Simulation summary

compound & system & functional & remark & result \\
\hline
bare Pd(111) & Si atom (in ClSi; bonded to Cl, and to 3 Pd of the surface) of reacted Si2Cl6 (split into Cl3Si (on Pd), 2 × Cl (on Pd) and ClSi (on Pd)), coverage 0.95 per nm² & r²SCAN+rVV10 & other products may be lower & Si-Cl bond distance 2.02 Å; minimum Si–Pd bond distance to the substrate 2.21 Å; d$_{max}$(Si–Pd) to the surface 2.27 Å; vertical offset Δz from the highest non-H atom of the pre-adsorption surface 1.6 Å \\
hydroxylated monoclinic HfO2(-111), with 2.3 terminal OH, 2.3 bridging OH and 2.3 H2O per nm² & Si atom (in Cl4Si2; bonded to Cl and Si, and to 2 O of the surface) of reacted Si2Cl6 (split into Cl4Si2 (on O) and 2 × Cl (on Hf)), coverage 0.76 per nm² & r²SCAN+rVV10 & other products may be lower & Si-Cl bond distance 2.07 Å; interatomic distance between bonded Si atoms 2.37 Å; minimum Si–O bond distance to the substrate 1.66 Å; d$_{max}$(Si–O) to the surface 1.74 Å; vertical offset Δz from the highest non-H atom of the pre-adsorption surface 0.4 Å \\